Computed values

formula	symmetry	case	theory	result
Ba₃Y₂P₄	I4/mmm	-	DFT (r2SCAN)	density ρ 4.44 g/cm³; ΔE vs. competing phases 199 meV per atom; cohesive energy 4.42 eV/atom; D(E_F) 0.60 per eV per atom
CaSb₄Te₄	P3̄m1	-	r2SCAN+rVV10	density ρ 5.91 g/cm³; ΔE vs. competing phases 46 meV per atom; cohesive energy 3.06 eV/atom; D(E_F) 0.01 per eV per atom
Ti₃NiCu₂	P3̄m1	-	DFT (PBEsol)	density ρ 6.67 g/cm³; D(E_F) 1.53 per eV per atom
SrMg3In	Immm	no spin	DFT (r2SCAN)	density ρ 3.39 g/cm³; cohesive energy 2.09 eV/atom; D(E_F) 0.59 per eV per atom